Simulation summary

compound; system; functional; remark; result
AlN(10-10), with one NH2 on each top Al and one H on each top N; "Al atom (in C3H10AlN2O; bonded to O and N, and to 3 N of the surface) of the adsorbed product of the step N-AlMe(OiPr)* + N2H4 → N-Al(OiPr)(NHNH2)* + CH4 (earlier: AlMe2(OiPr) monomer binds at N-H and loses Me as CH4), coverage 1.08 per nm²"; r2SCAN+rVV10; the product may have lower forms; "bond length Al-O 1.79 Å; bond length Al-N 1.87 Å; shortest bond length Al-N (to the surface) 1.94 Å; longest bond length Al-N (to the surface) 2.15 Å; height above the adsorbate-free surface's top heavy atom 0.1 Å"
hexagonal La₂O₃(0001) hydroxylated to 10.0 OH groups/nm²; "Al atom (in C3H7AlO; bonded to O, and to 3 O of the surface) of the adsorbed product of the step O-H* + O-AlMe(OiPr)* → (O)2Al(OiPr)* + CH4 (earlier: AlMe2(OiPr) monomer binds at O-H and loses Me as CH4), surface coverage 0.83 nm⁻²"; r2SCAN+rVV10; "one of several forms of this termination; the surface is metastable, as it has a lower form; the product may have lower forms"; "bond length Al-O 1.74 Å; shortest bond length Al-O (to the surface) 1.75 Å; longest bond length Al-O (to the surface) 1.77 Å; height above the adsorbate-free surface's top heavy atom 0.6 Å"
bare monoclinic-phase HfO₂ (001) substrate; Al atom (bonded to O and 2 C, and to O of the surface) of intact adsorbed AlMe2(OiPr), surface coverage 0.95 nm⁻²; r2SCAN+rVV10; "the surface is metastable, as it has a lower form; at best metastable, as a reacted form is lower; a bond of the surface opens"; "bond length Al-O 1.90 Å; shortest bond length Al-C 1.95 Å; longest bond length Al-C 1.99 Å; bond length Al-O (to the surface) 1.79 Å; height above the adsorbate-free surface's top heavy atom 1.5 Å"